Calculated properties

a free-standing (111) film of 6 cation layers cut from polar orthorhombic (Pca21) ZrO2, polar axis c, with 1 × (OH⁻ added on the positive face and H⁺ added on the negative face), doped with 2 Y for Zr and 1 O vacancy per 46 Å² cell, dopants in the middle layers / r2SCAN+rVV10 (remark: not checked against measurements) / dopant formation energy with bixbyite Y2O3 as source and monoclinic ZrO2 as sink: 0.237 eV per Y
isolated slab with 6 metal-atom layers built from bulk ferroelectric Pca21 Hf0.5Zr0.5O2 in the (001) orientation, polar axis ∥ c, Hf–Zr alternating planes, 1×2 cell, 2(OH⁻ on +P face + H⁺ on −P face), 2 Lu on Hf and 1 V_O per 53 Å² cell, dopants at the −P surface, in its outermost cation layer / r2SCAN+rVV10 (remark: not checked against measurements) / dopant-induced mean bond-vector change of cation layer 1 (layers counted from the polarization's positive face): 0.01 Å / dopant-induced mean bond-vector change of cation layer 2 (layers counted from the polarization's positive face): 0.01 Å / dopant-induced mean bond-vector change of cation layer 3 (layers counted from the polarization's positive face): 0.02 Å / dopant-induced mean bond-vector change of cation layer 4 (layers counted from the polarization's positive face): 0.06 Å / dopant-induced mean bond-vector change of cation layer 5 (layers counted from the polarization's positive face): 0.25 Å / dopant-induced mean bond-vector change of cation layer 6 (layers counted from the polarization's positive face): 0.46 Å
intermediate in the aqueous oxidation of the Si-Ge bond of SiH2(OH)-GeH3 (a cluster model of SiGe) by H2O2 with HF, 3 further explicit waters, etchant at 1 mol/L, its parts already together, multistep oxidation; at this point: adduct / B3LYP-D4/C-PCM / Si–Ge distance to the leaving group: 2.392 Å
O vacancy with 2 added H atoms near the amorphous HfO2/amorphous SiO2 interface, a-HfO2 side of interface 1, d = 2.7 Å / HSE06 hybrid DFT (remark: one site in one model; includes a wider rearrangement of the stack; a lower structure may be missing; not checked against measurements) / ΔE_pass relative to H2 molecules, E_F at mid-gap of a-HfO2 (negative = exothermic): -0.27 eV
InAl3P4 [P-43m], Zr on In's site, an ordered alloy / DD-RSH-CAM (remark: less sure for a partly filled d or f shell; this method missed its lab check) / (+/0) charge transition level above the VBM: 1.80 eV / (+/0) charge transition level below the CBM: 0.75 eV
β-Si3N4 [P6_3/m], pair made of Si-site C and Si-site C, M_tot = 1 μ_B at q = -1, M_tot = 0 μ_B at q = -2, metastable state at q = -2 / HISS (remark: one charge is never the lowest (negative U); such barriers missed their lab check, and real ones can be far lower) / classical electron capture barrier at charge -1 from the configuration coordinate diagram: 0.16 eV / Marcus barrier for electron capture in charge state -1: 0.03 eV
gaseous Al(OH)3, name: trihydroxoaluminium / binary-encounter-Bethe (BEB) theory on G0W0 levels//ωB97X-D3(BJ) (remark: not checked against measurements) / incident electron energy at maximum ionization cross section: 88 eV
TiCp2(NH) adsorbed on N/Ti-terminated TiN(100) / r2SCAN+rVV10//rev-vdW-DF2 (remark: the same calculation in rev-vdW-DF2 missed its lab check) / formation energy relative to Ti(s), CH4(g), NH3(g) and H2(g): 9.14 eV
InGaZnO4 [P2/m], pair made of In-site W and Zn-site Li, Ga and Zn ordered in rows, charge 0, spin 1, on the In site with 6 O at a mean 2.19 Å, about C1 symmetry, nucleus: Ga with 5 O at 1.84 to 2.17 Å, 3.59 Å from the atom with the most spin / DD-PBE0 on HSE06 geometries (remark: sensitive to the k-mesh) / ⁶⁹Ga quadrupole coupling constant: 19.4 MHz / local spin population from Voronoi analysis: 0.002 electrons
bare buckled-dimer Si(100)-p(2×2) surface, band of the Si-Cl stretch of Cl bonded to Si (one mode per cell) at the reacting site after the step SiMe3Cl → SiMe3* + Cl*, cell covering 1.2 square nanometres / r2SCAN+rVV10 (remark: not checked against measurements; the product may have lower forms) / infrared band strength per cell for out-of-plane polarisation: 13 km/mol
the reaction TaH3Cp2(g) + 2 SiH3CH3(g) → TaSi2(s) + 2 CpH(g) + 2/3 CH3CCH(g) + 31/6 H2(g) / optB88-vdW//rev-vdW-DF2 (remark: this method missed its lab check, putting depositions too far uphill) / electronic reaction energy ΔE_r: 2.43 eV / thermodynamic driving force as ΔG of reaction at 200 °C, each gas at 1 bar: -0.78 eV / thermodynamic driving force as ΔG of reaction at 300 °C, each gas at 1 bar: -1.37 eV / thermodynamic driving force as ΔG of reaction at 400 °C, each gas at 1 bar: -1.97 eV
HfN [Fm-3m], vacancy-mediated migration of Sc, Hf-substitutional, in a pair with V_Hf, rich limits at Δμ_i = 0 or zero vacancy formation energy, whichever is reached first, without other compounds / optB86b-vdW on r2SCAN geometries (remark: the same calculation in r2SCAN missed its lab check; diffusion in real samples may be far faster) / activation energy of diffusion with equilibrium vacancies, Hf-rich: 6.36 eV / activation energy of diffusion with equilibrium vacancies, N-rich: 4.70 eV
pristine m-HfO2(001), ordered monolayer of the carboxylic acid C7HF5O2 (R-COOH → RCOO* + H*, R = pentafluorophenyl, H* on a surface anion), grafting density 2.53 molecules/nm², 2 per simulation cell / rev-vdW-DF2 (remark: not checked against measurements; the surface may rebuild to a lower form; includes a rearrangement of the surface) / SAM formation energy per molecule vs the unfunctionalized surface and gas-phase precursor (negative if exothermic): -3.04 eV / reaction energy per unit area relative to the uncoated surface and gas-phase molecules (negative = favorable): -7.7 eV/nm²
HCOOH(ads) → COOH(ads) + H(ads) on Ru(0001) at an O precoverage of 5.9 nm⁻², 1.02 nm² of surface per periodic cell / r2SCAN+rVV10//rev-vdW-DF2 (remark: not checked against measurements) / reaction energy at infinite separation of the adsorbed species: -0.13 eV
In diffusion along the coincidence interface of Ru(0001) with Ti-terminated TiN(111), matched at 16:13 surface cells, rotated by 13.9°, TiN strained by 0.3% and 0.3% / RPBE (remark: the same calculation in r2SCAN missed its lab check; an idealized interface) / energy of substitutional In relative to the lowest-energy In configuration there: 0.00 eV / energy of the In_Ru–V_Ru pair relative to the most stable In state there: 1.24 eV
Nb6 cluster on Pt(111), lowest-energy structure found, unreacted with the surface / RPBE (remark: the same calculation in r2SCAN+rVV10 missed its lab check) / energy released per atom when isolated adatoms aggregate into the cluster (positive if exothermic): -0.49 eV / energy to remove one atom from the cluster as an isolated adatom: -0.59 eV / energy per atom relative to the bulk metal: 0.35 eV / E_b = (E_slab + n E_atom − E_cluster/slab)/n: 6.04 eV / E_frag (4 + 2 atoms, fragments adsorbed): -0.18 eV / E_frag (3 + 3 atoms, fragments adsorbed): -0.02 eV
reaction WH2Cp2(g) → W(s) + 5/3 CHCCHCHCCH(g) + 8/3 H2(g) / ωB97M-V with measured sublimation enthalpies (remark: this method missed its lab check) / reaction enthalpy at 298 K: 6.37 eV
interface-adjacent O vacancy for o-Hf0.5Zr0.5O2(100) on a-Al2O3, distance to interface 1 = 4.2 Å, in a-Al2O3, Al coordination number 3 / TASK (remark: one site in one model; a metastable level in HSE06; not converged with the cell's size; a lower structure may be missing; the same calculation in HSE06 missed its lab check) / thermodynamic transition level (+2/+1) with respect to the valence band maximum of orthorhombic Hf0.5Zr0.5O2: 3.84 eV
amorphous form of Ga2O3, O atom (bonded to 4 Ga; 3.75 Å from the defect) at an O vacancy (charge 0; the missing O was bonded to 3 Ga; nearest metals Ga at 1.6 Å, Ga at 1.7 Å, Ga at 1.8 Å, Ga at 3.2 Å and Ga at 3.4 Å) / HSE06 on r2SCAN geometries (remark: such values missed their lab check; a learned potential made the glass) / NQCC C_Q for ¹⁷O: 2.50 MHz
4H-SiC, pair made of C-site P and Si-site Mg, on the quasi-cubic site of C and the quasi-cubic site of Si, net spin 3 μB at charge +2 and 2 μB at charge +1 / HSE06 hybrid DFT (remark: the spin is unsure) / (2+/+) charge transition level above the VBM: 0.06 eV / (2+/+) charge transition level below the CBM: 3.08 eV
Nb [Im-3m], freestanding 1.17-nm-thick (110)-oriented thin film, 5 atomic layers thick, top surface covered by an ordered oxygen overlayer at 6.4 atoms nm⁻², T = 300 K, current ∥ [1-1-1] / RPBE on rescaled r2SCAN geometries (remark: not checked against measurements) / width-normalized ballistic conductance at ΔE_F = -0.2 eV: 16.2 G₀/nm / width-normalized ballistic conductance at ΔE_F = -0.1 eV: 16.0 G₀/nm / width-normalized ballistic conductance at ΔE_F = +0.1 eV: 15.0 G₀/nm / width-normalized ballistic conductance at ΔE_F = +0.2 eV: 15.0 G₀/nm
OH-terminated α-cristobalite SiO2(101) with 4.9 single Si-OH groups per nm², band of the Mo-O stretch of OH bonded to Mo (mixed with the torsion of OH bonded to Mo; 2 modes per cell) at the reacting site after the step O-MoOCl3* + H2O → O-MoOCl2(OH)* + HCl (earlier: MoOCl4 binds at O-H and loses Cl as HCl), cell covering 1.6 square nanometres / GGA-PBEsol (remark: such values missed their lab check in r2SCAN+rVV10; the product may have lower forms; less sure, as it couples to atoms that were held) / ω_harm (intensity-weighted mean): 784 cm^-1
gaseous La(SH)2, name: bis(sulfanyl)lanthanum / G0W0@ωB97X-D3(BJ)//ωB97X-D3(BJ) (remark: not checked against measurements) / binding energy of the occupied level numbered 1 from the HOMO, degenerate sets counted once: 5.9 eV / binding energy of the occupied level numbered 2 from the HOMO, degenerate sets counted once: 9.3 eV / binding energy of the occupied level numbered 3 from the HOMO, degenerate sets counted once: 9.7 eV / binding energy of the occupied level numbered 4 from the HOMO, degenerate sets counted once: 13.2 eV / binding energy of the occupied level numbered 5 from the HOMO, degenerate sets counted once: 20.9 eV / binding energy of the occupied level numbered 6 from the HOMO, degenerate sets counted once: 26.0 eV
NiSi2 [Fm-3m], vacancy-mediated migration of Cr, Ni-substitutional, in a pair with V_Ni, rich limits at Δμ_i = 0 or zero vacancy formation energy, whichever is reached first, without other compounds / RPBE on r2SCAN geometries (remark: the same calculation in r2SCAN missed its lab check; diffusion in real samples may be far faster) / activation energy of diffusion with equilibrium vacancies, Ni-rich: 5.15 eV / activation energy of diffusion with equilibrium vacancies, Si-rich: 4.21 eV
single carbon atom on the (100) face of palladium / RPBE (remark: the same calculation in r2SCAN+rVV10 missed its lab check on barriers; the saddle lies beneath the surface; the program warned about an electronic state; the slab's magnetism may be an artefact) / lowest hopping diffusion barrier: 1.024 eV
Ru2Al3 [I4/mmm], freestanding 0.66-nm-thick (101)-oriented thin film, 11 atomic planes, both surfaces truncated at the Al plane 0.58 Å above the next Al plane, current in the [010] direction at 300 K / PBEsol + non-self-consistent spin-orbit coupling on rescaled r2SCAN geometries (remark: not checked against measurements) / ballistic conductance normalised to width: 4.58 G₀/nm / ballistic conductance per unit area: 0.538 ×10¹⁵ S/m² / (G_bal/A)/(G_bal/A)_bulk: 1.09 / conductivity relative to bulk at the same constant relaxation time: 0.734
4H-SiC (P63mc) with Cd on 1.56% of the C sites (7.6×10²⁰ cm⁻³), periodic array of neutral dopants, site beside 4 Si (hexagonal), at the undoped r2SCAN lattice, site symmetry 3m, no spin-orbit coupling / r2SCAN meta-GGA (remark: not checked against measurements) / calculated band gap E_g of the undoped host: 2.605 eV
Zn/Cu(111) (single adatom, B step, triangular microfacet) / transition-state theory on r2SCAN+rVV10 (remark: this method missed its lab check on barriers) / hop-over (roll-over) step-descent rate per path at 25 °C: 3.8e+07 s⁻¹ / hop-over (roll-over) step-descent rate per path at 100 °C: 3.4e+08 s⁻¹ / hop-over (roll-over) step-descent rate per path at 250 °C: 4.2e+09 s⁻¹ / hop-over (roll-over) step-descent rate per path at 400 °C: 1.7e+10 s⁻¹
Rh(acac)3* ⟶ Rh(acac)2* + acac* over Rh(211) at an acac precoverage of 1.1 nm⁻², 1.78 nm² cell, acac: acetylacetonate / optB88-vdW//rev-vdW-DF2 (remark: the same calculation in rev-vdW-DF2 missed its lab check on clean surfaces' barriers; any barrier to entering the layer is left out; DFT didn't follow the whole path) / transition-state energy relative to the gas-phase reactant: -1.58 eV
In-Ga-O in the amorphous phase (In:Ga at. ratio 1:2), O atom (bonded to 1 In and 3 Ga; 3.75 Å from the defect) at an O vacancy holding one H (charge +1; as H on metal; the missing O was bonded to 1 In and 2 Ga; nearest metals Ga at 1.9 Å, In at 2.3 Å, Ga at 2.5 Å, Ga at 2.8 Å and Ga at 3.5 Å) / r2SCAN meta-GGA (remark: such values missed their lab check; a learned potential made the glass) / NQCC C_Q for ¹⁷O: 1.38 MHz / electric field gradient asymmetry parameter: 0.53
free-standing fluorite (Fm-3m) CeO2(111) slab with 5 cation layers, clean film held at -2% biaxial lattice strain / LDA on r2SCAN+rVV10 geometries (remark: not checked against measurements) / surface energy (mean of both faces, relative to the equally strained crystal): 0.92 J/m² / energy relative to the bulk cubic (fluorite, Fm-3m) phase without strain: 279.1 meV per cation / energy of the equally strained crystal that it was cut from relative to the bulk cubic (fluorite, Fm-3m) phase without strain: -2.0 meV per cation / magnitude of the vacuum potential step across the slab: 0.00 eV
surface reaction Al(C2H5)3Cl_ads → Al(C2H5)2Cl_ads + C2H5_ads on NiAl(100), Al termination / harmonic transition-state theory on RPBE//rev-vdW-DF2 / decadic logarithm of the forward rate coefficient in s⁻¹ at 200 °C: 10.0 / decadic logarithm of the forward rate coefficient in s⁻¹ at 300 °C: 10.4 / decadic logarithm of the forward rate coefficient in s⁻¹ at 400 °C: 10.8 / log10 of the site-normalized backward rate constant in s⁻¹ at unit coverages, 300 °C: 2.5